Calculated properties

## orthorhombic Fe2CoPtNi4 (No. 47)
DFT-PBEsol results
E_form: -0.1 eV per atom

## rhombohedral NaBrF2 (No. 166)
PBEsol+D3(BJ) results
E_form: -1.7 eV per atom

## Nb6CN5 (P2/m)
DFT-PBEsol results
E_form: -1.1 eV per atom

## monoclinic In2GaAs2Sb (No. 8)
DFT-PBE results
remark: doubtful: it includes the strain energy of another functional's geometry
E_form: -0.2 eV per atom